First-principles data

HSE03 predicts that La2Rh4FeBi3 (space group P-4m2) (remark: not the ground state) has an average volume per atom of 22.0 Å³/atom.
PBEsol+DMFT gives CoCrCuSn (space group P4/nmm, tetragonal) a largest lasting magnetic moment of any d shell in the paramagnetic regime of 3.564 μB and a largest instantaneous d-electron local moment of 3.792 μB.